Simulation summary

SiHI2* → SiI2* + H* on Cl-precovered, Si-terminated Mo3Si(110) (4.4 Cl/nm²), surface cell area 1.35 nm² | RPBE//rev-vdW-DF2 (remark: the layer rearranges into a higher form than its reference, and a lower one may exist) | reaction barrier measured from the adsorbed reactant 0.25 eV
the reaction N(CH3)2* → CH3NCH2* + H* on Al-terminated Ni2Al3(10-11) | optB88-vdW//rev-vdW-DF2 (remark: the same calculation in rev-vdW-DF2 missed its lab check; the barrier may be too low, as DFT didn't follow the whole path) | reaction barrier measured from the adsorbed reactant 1.03 eV
Co(CH2CHCH2)(CO)2(a) → Co(CH2CHCH2)(CO)(a) + CO(a), CoSi2(110), Co/Si termination | optB88-vdW//rev-vdW-DF2 (remark: the same calculation in rev-vdW-DF2 missed its lab check; the saddle is mainly another motion than the bond's breaking) | reaction barrier measured from the adsorbed reactant 0.55 eV
the reaction RuCl2(CO)3* → RuCl2(CO)2* + CO* on Ru(0001) precovered with 3.9 CH3 per nm², 1.02 nm² cell | rev-vdW-DF2 (remark: this method missed its lab check on clean surfaces' barriers; it may split as it lands) | reaction barrier measured from the adsorbed reactant 0.26 eV
the reaction CH3CH2OH* → CH3CHOH* + H* on Rh(111) precovered with 1.9 (MeCp) per nm², 1.57 nm² cell | RPBE//rev-vdW-DF2 (remark: the reactant is unbound in this method, so this means little) | reaction barrier measured from the adsorbed reactant 0.80 eV
reaction IrCp(CO)* → Ir(Cp)* + CO* on Ir(100) | RPBE//rev-vdW-DF2 (remark: an adsorbate's ring lies on the surface, and has nearly left its metal; an earlier saddle may be higher) | reaction barrier measured from the adsorbed reactant 0.70 eV
reaction Ni(iPr-dad)2* → Ni(iPr-dad)* + iPr-dad* on Al/Ni-terminated NiAl(110) precovered with 1.8 CH3CH(CH2)CH3 per nm², 1.64 nm² cell, iPr-dad: 1,4-diisopropyl-1,4-diazabutadiene | rev-vdW-DF2 (remark: this method missed its lab check on clean surfaces' barriers; DFT didn't follow the whole path) | reaction barrier measured from the adsorbed reactant 0.93 eV
dissociation of adsorbed Si2Cl6 into SiCl2SiCl3* and Cl* on the Ni/Si-terminated (111) surface of NiSi at a Cl precoverage of 5.2 nm⁻², surface cell area 1.16 nm² | rev-vdW-DF2 (remark: this method missed its lab check on clean surfaces' barriers; the barrier may be too high, as the path starts above the reactants' lowest state; the layer rearranges into a higher form than its reference, and a lower one may exist; the search may have missed a lower arrangement of the layer) | reaction barrier measured from the adsorbed reactant 1.54 eV | ETS − E(gas-phase reactant) 1.07 eV | transition-state destabilization relative to the clean surface, both energies referenced to the gas (positive = less stable) 1.20 eV
Mo(PF3)6* → Mo(PF3)5* + PF3* on Mo(110) precovered with 4.6 N atoms/nm², surface cell area 1.75 nm² | optB88-vdW//rev-vdW-DF2 (remark: the same calculation in rev-vdW-DF2 missed its lab check on clean surfaces' barriers; the layer rearranges into a higher form than its reference, and a lower one may exist; the search may have missed a lower arrangement of the layer; only an estimate, as no saddle converged) | reaction barrier measured from the adsorbed reactant 2.00 eV | ETS − E(gas-phase reactant) 1.19 eV
dissociation of adsorbed CH3 into CH2* and H* on Si-terminated Mo5Si3(110) | r2SCAN+rVV10//rev-vdW-DF2 (remark: the same calculation in rev-vdW-DF2 missed its lab check; the barrier may be too low, as DFT didn't follow the whole path) | reaction barrier measured from the adsorbed reactant 0.97 eV
the reaction Sc(CH3)Cp2* → ScCp2* + CH3* on Al/Sc-terminated Al3Sc(111) | r2SCAN+rVV10//rev-vdW-DF2 (remark: the same calculation in rev-vdW-DF2 missed its lab check; an adsorbate's ring lies on the surface, and has nearly left its metal) | reaction barrier measured from the adsorbed reactant 0.27 eV
bromine loss from adsorbed SiBr4 (SiBr4* → SiBr3* + Br*) on the Mo/Si-terminated (110) slab of tetragonal MoSi2 | rev-vdW-DF2 (remark: this method missed its lab check; the barrier may be too low, as DFT didn't follow the whole path) | reaction barrier measured from the adsorbed reactant 0.33 eV | ETS − E(gas-phase reactant) -2.19 eV
step SiCl4* → SiCl3* + Cl* on EtCp-precovered CoSi(100) (Co/Si termination, 1.9 EtCp nm⁻²), surface cell area 1.56 nm² | r2SCAN+rVV10//rev-vdW-DF2 (remark: the same calculation in rev-vdW-DF2 missed its lab check on clean surfaces' barriers; DFT didn't follow the whole path; the slab's lower magnetic state isn't used) | reaction barrier measured from the adsorbed reactant 0.49 eV
the reaction cyclo[C(CH3)(SiCl2)CHCHCHCH]* → cyclo[C(CH3)(SiCl)CHCHCHCH]* + Cl* on Si-terminated ZrSi2(021) (axes c < a < b) | r2SCAN+rVV10//rev-vdW-DF2 (remark: the same calculation in rev-vdW-DF2 missed its lab check) | reaction barrier measured from the adsorbed reactant 0.51 eV
reaction Al(CH3)* → Al* + CH3* on Al-terminated Al3Ti(110) precovered with 5.7 Al(CH3) per nm², surface cell area 1.4 nm² | optB88-vdW//rev-vdW-DF2 (remark: the same calculation in rev-vdW-DF2 missed its lab check on clean surfaces' barriers; the layer has a lower arrangement that the search missed; the barrier may be too high, as the path starts above the reactants' lowest state; the saddle has no imaginary mode on a rigid slab; the search may have missed a lower arrangement of the layer) | reaction barrier measured from the adsorbed reactant 0.66 eV | transition-state destabilization relative to the clean surface, both energies referenced to the gas (positive = less stable) -0.23 eV
the reaction Hf(CH3)(NH3)Cp2* → Hf(NH3)Cp2* + CH3* on Hf/N-terminated HfN(100) | r2SCAN+rVV10//rev-vdW-DF2 (remark: the same calculation in rev-vdW-DF2 missed its lab check; only an estimate, as no saddle converged) | reaction barrier measured from the adsorbed reactant 0.57 eV
reaction Ru(dmbd)(CO)3* → Ru(CO)3* + dmbd* on Al/Ru-terminated RuAl(110), dmbd: 2,3-dimethylbutadiene | rev-vdW-DF2 (remark: this method missed its lab check; only an estimate, as no saddle converged) | reaction barrier measured from the adsorbed reactant 1.29 eV | ETS − E(gas-phase reactant) -1.75 eV
the reaction CH3CHCH2* → CH2CHCH2* + H* on Al/Rh-terminated RhAl(110) precovered with 5.9 Al(CH3) per nm², 1.01 nm² cell | RPBE//rev-vdW-DF2 (remark: the layer rearranges into a higher form than its reference, and a lower one may exist) | reaction barrier measured from the adsorbed reactant 3.74 eV | ETS − E(gas-phase reactant) 3.84 eV
reaction CO* → C* + O* on Al/Cu-terminated θ-CuAl2(101) | rev-vdW-DF2 (remark: this method missed its lab check) | reaction barrier measured from the adsorbed reactant 0.57 eV | ETS − E(gas-phase reactant) -0.13 eV
bond scission of adsorbed NHN that gives N2* and H* on platinum (111) | r2SCAN+rVV10//rev-vdW-DF2 (remark: the same calculation in rev-vdW-DF2 missed its lab check; the saddle is mainly another motion than the bond's breaking) | reaction barrier measured from the adsorbed reactant 0.88 eV
reaction TaCp(CO)2* → TaCp(CO)* + CO* on N-terminated ε-TaN(10-11) | RPBE//rev-vdW-DF2 (remark: a pose with a barely broken bond is lower; the top lies below the separated reactants or products) | reaction barrier measured from the adsorbed reactant -0.01 eV
surface step SiH3Cl* → SiH2Cl* + H* on the Ni termination of δ-Ni2Si(100) (cell axes b < a < c) covered beforehand with 2.9 PF3 per nm², surface cell area 1.05 nm² | RPBE//rev-vdW-DF2 (remark: an adsorbed state may be short-lived; it may split as it lands) | reaction barrier measured from the adsorbed reactant 0.00 eV
the reaction Al(acac)Cl* → AlCl* + acac* on Al/Cu-terminated η2-CuAl(001) (axes b < c < a), acac: acetylacetonate | RPBE//rev-vdW-DF2 | reaction barrier measured from the adsorbed reactant 1.23 eV
the reaction IrCl(CO)3* → IrCl(CO)2* + CO* on Al/Ir-terminated IrAl(110) precovered with 3.9 C2H5 per nm², 1.02 nm² cell | optB88-vdW//rev-vdW-DF2 (remark: the same calculation in rev-vdW-DF2 missed its lab check on clean surfaces' barriers) | reaction barrier measured from the adsorbed reactant 0.32 eV | transition-state destabilization relative to the clean surface, both energies referenced to the gas (positive = less stable) 0.43 eV
reaction CO2* → CO* + O* on Al-terminated D023-ZrAl3(110) | rev-vdW-DF2 (remark: this method missed its lab check) | reaction barrier measured from the adsorbed reactant 0.18 eV | ETS − E(gas-phase reactant) -0.84 eV
surface reaction cyclo[C(CH3)(NCH3)N(CH3)SiH](a) → SiHC(CH3)(NCH3)2(a) on the Co(0001) facet | rev-vdW-DF2 (remark: this method missed its lab check; the barrier may be far too high, as the path may not begin at the reactant's lowest pose; only an estimate, as no saddle converged) | reaction barrier measured from the adsorbed reactant 2.67 eV